Simulation summary

Cu2HgIn2 (P4/mbm) was studied in r²SCAN, with independent particles, where its film k at 365 nm equals 2.97 and its film RI at 365 nm equals 0.83.